First-principles data

Mo3 Si1 (Pm3̄n), manganese at the silicon position, rich limits set by the pure elements or spontaneous vacancies, ignoring other compounds
functional: optB86b-vdW on r²SCAN geometries
remark: not checked against measurements
Mn impurity formation energy in the Mo-rich limit, referenced to bulk Mn: 0.30 eV
Mn impurity formation energy in the Si-rich limit, referenced to bulk Mn: 1.52 eV

Sb_i in amorphous Ni₆₀Nb₄₀, relaxed from the largest voids, mean over sites
functional: PBEsol on r²SCAN geometries
remark: not checked against measurements; a learned potential made the glass
solution energy relative to bulk Sb: 0.38 eV
E_sol at the TS of the minimum-barrier hop (vs. bulk Sb): 2.07 eV

Al1 N2 Ti1 (I4₁/amd), B at a vacancy trap on the Al sublattice, B next to 3 N, one Ti atom moved from its own site to a site of Al, including the vacancy's formation, B taken from α-rhombohedral B, removed Al referred to the pure element
functional: r²SCAN
remark: not checked against measurements
heat of solution without zero-point correction: 2.67 eV

Rh1 Si1 (Pnma), tin at the silicon position
functional: optB86b-vdW on r²SCAN geometries
remark: not checked against measurements
Sn impurity formation energy, referenced to bulk Sn and bulk Si: 1.37 eV

NbAl3 (I4/mmm), Be on Nb's site, rich limits set by the pure elements or spontaneous vacancies, ignoring other compounds
functional: r²SCAN
remark: not checked against measurements
Be impurity formation energy in the Nb-rich limit, referenced to bulk Be: 3.92 eV
Be impurity formation energy in the Al-rich limit, referenced to bulk Be: 1.99 eV

La_i in amorphous W₃₉Si₂₃N₃₈, relaxed from the largest voids, mean over sites
functional: PBEsol on r²SCAN geometries
remark: not checked against measurements; a learned potential made the glass; the glass settled further at some sites; an estimate, as the glass settled further at some sites
solution energy relative to bulk La: -2.45 eV

B2 Ti1 (P6/mmm), lanthanum at the titanium position
functional: PBEsol on r²SCAN geometries
remark: not checked against measurements; may not be converged with the cell's size
La impurity formation energy, referenced to bulk La and bulk Ti: 7.36 eV

vitreous Y₂Si₂O₇, one triplet O2 molecule, at one cell's lowest site, centred 2.36 Å from the nearest atom of the undisturbed glass, closest contact O to Y 2.55 Å
functional: r²SCAN on r²SCAN+rVV10 geometries
remark: not checked against measurements; a learned potential made the glass; the search can miss sites where the gas takes an electron or reacts
solution energy (relative to the free gas, negative if bound): 0.45 eV

Al1 Ir1 (Pm3̄m), argon interstitial, most stable site, Ar next to 4 Al and 2 Ir, Ar taken from Ar gas
functional: r²SCAN
remark: not checked against measurements; the real crystal is probably full of vacancies, unlike this ideal one; the small cell strains the interstitial, raising its energy
heat of solution without zero-point correction: 15.08 eV
solution energy E_sol including zero-point energy: 15.14 eV

Ta (Im3̄m), substitutional yttrium impurity
functional: r²SCAN
remark: not checked against measurements; may not be converged with the cell's size
solution energy of Y relative to bulk Y: 2.07 eV

Ir1 O2 (P4₂/mnm), palladium at the oxygen position, rich limits set by the pure elements or spontaneous vacancies, ignoring other compounds
functional: optB86b-vdW on r²SCAN geometries
remark: not checked against measurements
Pd impurity formation energy in the Ir-rich limit, referenced to bulk Pd: 4.79 eV
Pd impurity formation energy in the O-rich limit, referenced to bulk Pd: 6.21 eV

C1 Ta2 (P3̄m1), iridium at the carbon position, rich limits set by the pure elements or spontaneous vacancies, ignoring other compounds
functional: RPBE on r²SCAN geometries
remark: not checked against measurements
Ir impurity formation energy in the Ta-rich limit, referenced to bulk Ir: 4.27 eV
Ir impurity formation energy in the C-rich limit, referenced to bulk Ir: 6.25 eV

Nb1 Si2 (P6₂22), hafnium at the silicon position, rich limits set by the pure elements or spontaneous vacancies, ignoring other compounds
functional: r²SCAN
remark: not checked against measurements
Hf impurity formation energy in the Nb-rich limit, referenced to bulk Hf: 0.84 eV
Hf impurity formation energy in the Si-rich limit, referenced to bulk Hf: 1.64 eV

an extra Ir atom in organosilicate glass (SiCOH) with CH2 as a quarter of its bridges, charge 0, mean over cells' lowest sites
functional: r²SCAN+rVV10 on r²SCAN geometries
remark: not checked against measurements; the glass is a bond-switching model
solution energy relative to bulk Ir: 3.73 eV
formation energy with μ_Ir set to the energy of an isolated Ir atom: -3.84 eV

Li_i in amorphous MoN, relaxed from the largest voids, mean over sites
functional: PBEsol on r²SCAN geometries
remark: not checked against measurements; a learned potential made the glass; the glass settled further at some sites
solution energy relative to bulk Li: -1.01 eV

N1 Ta1 (P6̄m2), gallium at the nitrogen position, rich limits set by the pure elements or spontaneous vacancies, ignoring other compounds
functional: PBEsol on r²SCAN geometries
remark: not checked against measurements; may not be converged with the cell's size
Ga impurity formation energy in the Ta-rich limit, referenced to bulk Ga: 5.76 eV
Ga impurity formation energy in the N-rich limit, referenced to bulk Ga: 8.43 eV